Task: estimate the optB88-vdW//rev-vdW-DF2 result for RhCp(CO)2 adsorbed on Rh(111) precovered with 5.1 H per nm² (1.57 nm² cell) (remark: the same calculation in rev-vdW-DF2 missed its lab check on clean surfaces; it may split as it lands).
Answer: weakening of adsorption relative to the clean surface (positive if weaker) 0.05 eV

Q: What does optB88-vdW//rev-vdW-DF2 give for O2 on Ru(10-15) with 5.9 preadsorbed C2H5 per nm² (1.35 nm² cell) (remark: the same calculation in rev-vdW-DF2 missed its lab check on clean surfaces; it may split as it lands; an adsorbed state may be short-lived; the layer has a lower arrangement that the search missed; the search may have missed a lower arrangement of the layer)?
A: The weakening of adsorption relative to the clean surface (positive if weaker) is 0.75 eV.

Task: estimate the RPBE//rev-vdW-DF2 result for Mo((CH3)3CN) adsorbed on Mo(110) precovered with 10.7 O per nm² (1.12 nm² cell) (remark: the same calculation in rev-vdW-DF2 missed its lab check on clean surfaces; the layer rearranges into a higher form than its reference, and a lower one may exist; a bond is so stretched that an adsorbate may be little more than its pieces; a ligand is bound by another atom than usual; the layer has a lower arrangement that the search missed).
Answer: weakening of adsorption relative to the clean surface (positive if weaker) 1.28 eV

Q: What does rev-vdW-DF2 give for Ir(EtCp)(cod) adsorbed on Ir(111) precovered with 0.6 (EtCp) per nm² (1.61 nm² cell, cod: 1,5-cyclooctadiene) (remark: this method missed its lab check on clean surfaces; it binds differently on the clean surface)?
A: The weakening of adsorption relative to the clean surface (positive if weaker) is 0.09 eV.